First-principles data

Within RPBE//rev-vdW-DF2, the reaction NiCp(NO)* → Ni(cyclo[CCHCHCHCH])(NO)* + H* on Al/Ni-terminated NiAl(110) precovered with 10.7 H per nm² (0.94 nm² cell) (remark: the layer rearranges into a higher form than its reference, and a lower one may exist; the barrier may be too high, as the path starts above the reactants' lowest state) is found to have an activation barrier relative to the adsorbed reactant of 2.34 eV.
An Al atom (bonded to 5 O at 1.84 to 2.21 Å and 1 As at 2.59 Å; bonded to the added O; 1.3 Å into the amorphous Al2O3 from the interface) at an As dangling bond (backed by one Al, one Ga and one In) with added OH (charge -2; 0.1 Å into the In0.5Ga0.5As from the interface) in a stack of Al2O3 on As-terminated In0.5Ga0.5As(001) was studied in PBEsol ΔSCF on HSE06 geometries (remark: atoms' shifts narrowly missed their lab check; one small model of the interface; the alloy is an ordered stand-in; the passivant doesn't stay bonded at the defect; the defect has rebonded away from its first site; the frozen core made Al's shifts 12% off in test molecules), where its Al 2p binding energy shift with respect to the same atom without the defect equals -0.69 eV, its initial-state term of ΔE$_{B}$(Al 2p) relative to the same atom in the defect-free model equals -0.73 eV and its final-state contribution to the Al 2p core-level shift relative to the same atom without the defect equals 0.04 eV.
Within HSE06+D3(BJ), the sulfur-vacancy–fluorine complex near the interface of amorphous-HfO$_{2}$-capped monolayer MoS$_{2}$ (within 1L MoS$_{2}$, 1.5 Å away from interface no. 1) (remark: one site in one model; a nearby site is lower; a lower state of another sort isn't counted; a broken-symmetry spin state; not checked against measurements) is found to have a binding energy of F relative to a free F atom (positive if bound), charge state -1 before and after binding of 3.74 eV.
heavily Mn-doped In$_{2}$O$_{3}$ (Ia-3) with 3.12% substitution on the In sublattice (9.5×10²⁰ cm⁻³) (periodic supercell, dopant charge state q = 0, site next to 6 O, undoped r2SCAN cell parameters, site point group 2, SOC not included) was studied in LAK on r2SCAN geometries (remark: not checked against measurements; another form is close in energy, and other methods may prefer it; one dopant per cell can't show mixed charge states), where its number of free carriers per dopant atom in the host bands equals 0.00.
Al(N(CH3)2)2(dmap) adsorbed on Al-terminated Ni2Al3(10-11) (dmap: 1-dimethylamino-2-propoxide) was studied in rev-vdW-DF2 (remark: this method missed its lab check on binding energies), where its free energy of adsorption with harmonic vibrational contributions at 200 °C and 10 Pa equals -1.39 eV, its free energy of adsorption with harmonic vibrational contributions at 300 °C and 10 Pa equals -1.05 eV and its free energy of adsorption with harmonic vibrational contributions at 400 °C and 10 Pa equals -0.72 eV.
Within PBEsol on r2SCAN+rVV10 geometries, a shorted capacitor of polar (Pca21) Hf0.5Zr0.5O2 (001) on Ti-ended TiN(111) and under W(110) (8 cation planes thick, ordered alloy, rock-salt TiN and bcc W strained to fit the film, abrupt single-domain model, polarization counted from cubic fluorite, polarized away from the top interface) (remark: not checked against measurements; the film became distorted at an interface) is found to have an E$_{z}$ in the film (+z along the out-of-plane polarization) of -5.0 MV/cm.
Within PBEsol on r2SCAN geometries, Y diffusion via vacancies in niobium monocarbide (NbC) (No. 225) (occupying the Nb lattice site, associated with a missing Nb atom) (remark: the same calculation in r2SCAN missed its lab check; the ideal crystal is unstable in this method) is found to have an extrinsic diffusion activation energy (fixed vacancy concentration) of 5.24 eV.
an excess fluorine atom in a-Ti$_{42}$C$_{17}$N$_{41}$ (average over structural realizations, fractional occupancy 0.5 at the lowest-energy site, at equilibrium in an ideal F$_{2}$ atmosphere) was studied in PBEsol on rescaled r2SCAN geometries (remark: not checked against measurements; a site's energy may be too low, if the glass itself settled; a cell of the glass isn't fully settled; a most stable site has a host atom moved to another place, and a lower one may have been missed; the glass itself settled at a site, which makes this unsure; a learned potential made the glass), where its base-10 logarithm of the gas pressure in bar at 25 °C equals -136.2, its base-10 logarithm of the gas pressure in bar at 100 °C equals -107.1 and its base-10 logarithm of the gas pressure in bar at 400 °C equals -55.7.
The reaction SiH3* → SiH2* + H* (decomposition of an adsorbed fragment; the group's H moves to a surface Al atom that is three or more bonds from its site, and its Si atom bonds to a surface N atom that is two bonds from its site) at two bonded surface atoms (Al-H and N-SiH3) on otherwise clean AlN(10$\bar{1}$0) surface (slab area 1.23 nm² per cell) was studied in HSE06-D3(BJ)//r2SCAN+rVV10 (remark: its k-points omit Γ, so the gap may be too wide), where its theoretical initial band gap E$_{g}$ of the thin slab with its surface states equals 4.05 eV, its vacuum-referenced highest occupied level of the unreacted slab equals -6.12 eV, its energy of the slab's lowest unoccupied state relative to the vacuum level before reaction equals -2.08 eV and its theoretical E$_{LUMO}$ − E$_{HOMO}$ of the thin slab with the products on the surface (surface states counted) equals 3.20 eV.
the step in which adsorbed Al(CH$_{3}$)$_{2}$Cl$_{2}$ and adsorbed RuCl(CO)$_{3}$ react to give adsorbed Ru(CH$_{3}$)Cl(CO)$_{3}$ and adsorbed Al(CH$_{3}$)Cl$_{2}$ on Al/Ru-terminated RuAl(110) was studied in harmonic transition-state theory on r2SCAN+rVV10//rev-vdW-DF2 (remark: the same calculation in rev-vdW-DF2 missed its lab check on barriers; the barrier may be far too high, as the path may not begin at the reactant's lowest pose; the path may not begin at the reactant's pose; the slab's lower magnetic state isn't used), where its log10 k$_{b}$ (s⁻¹ per site, unit coverages) at 300 °C equals -13.1.
Within HISS, Si-site Zn near the a-SiO$_{2}$/a-InGaZnO$_{4}$ interface (site in the amorphous SiO$_{2}$ film, 2.3 Å off interface 1, CN = 4 (O)) (remark: one site in one model; the same calculation in HSE06 missed its lab check) is found to have a -1/-2 trap level above the valence band edge of amorphous InGaZnO$_{4}$ of 3.43 eV.
Within transition-state theory with Eckart tunneling on ωB97M-V//ωB97X-D3(BJ), the homogeneous gas-phase protolytic reaction between SiH$_{2}$FN(CH$_{3}$)$_{2}$ and HF producing SiHF$_{2}$N(CH$_{3}$)$_{2}$ and H$_{2}$ (remark: this method missed its lab check on rates) is found to have a base-10 logarithm of the high-pressure-limit probability of reaction per collision at 100 °C of -17.8, a base-10 logarithm of the high-pressure-limit probability of reaction per collision at 200 °C of -15.0, a base-10 logarithm of the high-pressure-limit probability of reaction per collision at 300 °C of -13.1 and a base-10 logarithm of the high-pressure-limit probability of reaction per collision at 400 °C of -11.7.
Within ωB97M-V//ωB97X-D3(BJ), the gas-phase ion-pair formation e⁻ + MnCp(C2H4)(CO)2 → MnCp(CO)2⁻ + C2H4⁺ + e⁻ (remark: not checked against measurements; the double hybrid and the other functionals disagree) is found to have a thermodynamic threshold energy at 0 K of 10.16 eV.
CH$_{3}$CHI adsorbed on Ru(0001) with an Cl precoverage of 5.9 nm⁻² (cell cross-section 1.02 nm^2) was studied in rev-vdW-DF2 (remark: this method missed its lab check on clean surfaces), where its formation energy referenced to gas-phase CH$_{4}$, HI and H$_{2}$ equals 0.82 eV and its change in adsorption energy relative to the clean surface (positive = weaker binding) equals -1.07 eV.
Within RPBE on r2SCAN geometries, interstitial Nb (Nb$_\text{i}$) diffusion in ruthenium monosilicide (RuSi) (No. 221) (remark: not checked against measurements; a lower path may be missing) is found to have an E$_{m}$ in the (100) plane of 2.19 eV, a 3D migration barrier of 2.21 eV, a transition-state solution energy of Nb, highest saddle, vs. elemental bulk Nb of 8.58 eV and a migration barrier for purely interstitial diffusion, without occupying a host lattice site of 1.17 eV.
Within r²SCAN, the C–S complex (CSi–SC) in 4H-silicon carbide (No. 186) (most favourable atomic arrangement for each defect charge) (remark: not checked against measurements) is found to have a trace of the relaxation volume tensor for q = +1, E$_{F}$ at the VBM of 2.1 Å³, a charge-state +1 relaxation volume, Fermi level pinned to the conduction band edge of 2.4 Å³, a sensitivity of the defect formation energy to biaxial tensile strain in the (001) plane, charge state +1, electron chemical potential at the VBM of -146 meV/%, a dE_f/dε for uniaxial stress ∥ [100] (ε > 0 in tension, q = +1, E$_{F}$ = E$_{VBM}$, min. over orientations) of -102 meV/% and a maximum strain derivative of the defect formation energy over orientations, uniaxial tension along [100], charge state +1, Fermi level at the VBM of 29 meV/%.
Within rev-vdW-DF2, SiH2I adsorbed on Ni-terminated δ-Ni2Si(100) (axes b < a < c) precovered with 5.7 I per nm² (1.05 nm² cell) (remark: this method missed its lab check on clean surfaces; an adsorbed state may be short-lived; a pose with a barely broken bond is lower) is found to have a change in adsorption energy relative to the clean surface (positive = weaker binding) of 1.44 eV.
the aqueous-phase oxidation of SiHF$_{2}$-SiH$_{3}$ (a model cluster for silicon) by ClO⁻ at the Si-Si bond (3 additional explicit water molecules, 1 M etchant, stepwise oxidation) was studied in ωB97M-V/C-PCM//B3LYP-D4 (remark: this method missed its lab check; no saddle was found, so a constrained structure stands in for it), where its relative Gibbs free energy of transition state 2 vs. separated reactants, Si–O bond forming and Si–O bond breaking, at 25 °C equals 29.3 kJ mol⁻¹.
Within GGA-PBEsol, Ru at the Σ3 (111) symmetric tilt boundary about [1$\bar{1}$0] in bcc W (boundary loaded with 1.44 solute atoms per nm²) (remark: the same calculation in r2SCAN missed its lab check) is found to have a ΔE$_{seg}$ of the lowest-energy segregation site vs. the most stable bulk W site (negative = favourable) of -1.47 eV.
Within HSE06 on r2SCAN geometries, a Zn atom (bonded to 4 O; 2.68 Å from the defect) at interstitial H (charge +1; as a hydroxyl; nearest metals Zn at 2.2 Å, Zn at 2.4 Å, Zn at 2.6 Å, Zn at 2.7 Å and In at 2.8 Å) in amorphous In-Zn mixed oxide with a molar In-to-Zn ratio of 1:5 (remark: such values missed their lab check; a learned potential made the glass; the sign means little, as η is near 1) is found to have a C_Q(⁶⁷Zn) of 13.4 MHz.
the homogeneous gas-phase protolytic reaction between WH$_{2}$Br$_{3}$ and H$_{2}$ producing WH$_{3}$Br$_{2}$ and HBr was studied in ωB97X-D3(BJ), where its entropy of reaction at 298 K and 1 bar equals 21.8 J/(mol K) and its ΣZPE(products) − ΣZPE(reactants) equals 6.4 kJ mol⁻¹.
Within r2SCAN+rVV10, the band of the antisymmetric Si-O stretch of O bonded to two Si (one mode per cell) at the reacting site after the step O-H* + SiMe3(NC4H8) → O-SiMe2(NC4H8)* + CH4 on Q³ α-cristobalite SiO$_{2}$(101) surface (4.9 SiOH nm⁻²) (supercell cross-section 1.6 nm²) (remark: such values missed their lab check in r2SCAN+rVV10; the product may have lower forms) is found to have a harmonic frequency of 1123 cm⁻¹ and a harmonic frequency ω of the deuterated analog (D for H) of 1119 cm⁻¹.
a parallel bilayer of GaSe-type InS on ZrSe2 in AbC CaaC stacking (sites lettered from the bottom, anions in capitals, strained to a common lattice) was studied in rev-vdW-DF2 (remark: not checked against measurements; sensitive to the choice of valence shells), where its energy relative to AbC AbbA stacking equals 85.77 meV per unit cell and its interlayer distance between facing atomic planes equals 3.605 Å.
An O atom (bonded to 3 Ga; 2.85 Å from the defect) at interstitial H (charge -1; as a hydroxyl; nearest metals Ga at 2.4 Å, Ga at 2.6 Å, Ga at 2.6 Å, Ga at 2.7 Å and Ga at 2.8 Å) in amorphous Ga$_{2}$O$_{3}$ was studied in HSE06 on r2SCAN geometries (remark: such values missed their lab check; a learned potential made the glass; metals trap two of the electrons; includes a lasting rearrangement of the glass), where its ¹⁷O NMR quadrupolar coupling parameter C_Q equals 5.19 MHz.
hydrolysis of the In–O bond in the In$_{2}$O$_{3}$ cluster model In(OH)F(H$_{2}$O)-OIn(OH)$_{2}$(H$_{2}$O) by H2O in aqueous solution (pure-water hydrolysis, 3 explicit water molecules added) was studied in ωB97M-V/C-PCM//B3LYP-D4 (remark: this method missed its lab check; the metal has fewer neighbors than in many solids, so may react far more easily than its film; the metal may hold too few waters; ωB97M-V's barriers on metals are below measured ones; forms with a further bridge, which can be much lower, were left out), where its Gibbs free energy barrier at 25 °C (largest rise from the reactants or any preceding minimum) equals 39.1 kJ mol⁻¹ and its log10 of the reaction rate per bond in 1/s from the Eyring equation for pure water at 25 °C equals 5.9.
Within PBEsol on HSE06 geometries, an Y-for-Hf substitution (YHf) in ferroelectric orthorhombic hafnia (charge +1, spin 1, about C1 symmetry, nucleus: Hf with 7 O at 2.02 to 2.18 Å, 2.18 Å from the atom with the most spin) (remark: a lower, rearranged state exists; the defect's images may have set the spin's place; the electron may be partly the host's own; the isotropic part lacks core polarization) is found to have a ¹⁷⁷Hf Fermi contact hyperfine interaction of -11.1 MHz and an axial part (A∥ − A$_{iso}$)/2 of the ¹⁷⁷Hf hyperfine tensor of -0.22 MHz.
A Si-for-Y substitution (SiY) in cubic yttria (No. 206) (charge 0, spin 1/2, on the Y site with 6 O at a mean 2.28 Å, about C1 symmetry, nucleus: O with 4 Y at 2.23 to 2.30 Å, 4.26 Å from the atom with the most spin, mean of 2 alike) was studied in PBEsol on HSE06 geometries (remark: this charge is never the stable one), where its ¹⁷O A$_{iso}$ equals -16.0 MHz, its ¹⁷O anisotropic HFCC A$_{aniso}$ (A∥ = A$_{iso}$ + 2A_aniso) equals -2.73 MHz, its ¹⁷O NQCC equals -0.96 MHz and its Voronoi spin population of the atom equals 0.057 electrons.
Within CCSD(T)//ωB97X-D3(BJ), the gas-phase dissociative electron attachment e⁻ + AsMe2(OtBu) → AsMe(OtBu)⁻ + CH3 (remark: not checked against measurements) is found to have a thermodynamic threshold energy at 0 K of 1.89 eV.
Within r2SCAN with HSE06 band edges, the Au interstitial (Au$_\text{i}$) in ceria (cerium dioxide) (No. 225) (remark: a further charge may be stable; a lower state may be missing) is found to have a highest stable charge state of 5 e and a lower limit of the stable charge states of 0.00 e.
the reaction Hf(N(CH3)2)4(NH2)* → Hf(N(CH3)2)4(NH)* + H* on Hf/N-terminated HfN(100) was studied in optB88-vdW//rev-vdW-DF2 (remark: this method puts whole depositions too far uphill), where its ΔE$_{rxn}$ (species adsorbed separately) equals -0.69 eV.
gaseous SnCl3F was studied in ωB97X-D3(BJ), where its permanent electric dipole moment (μ) equals 1.12 D.
Zn on In's site near the interface of amorphous HfO2 on amorphous In2O3 (3.1 Å into the amorphous In2O3 from interface 1) was studied in HISS (remark: one site in one model; a metastable level in HSE06; includes a wider rearrangement of the stack; the same calculation in HSE06 missed its lab check), where its 0/-1 trap level above the valence band edge of amorphous In$_{2}$O$_{3}$ equals 1.31 eV.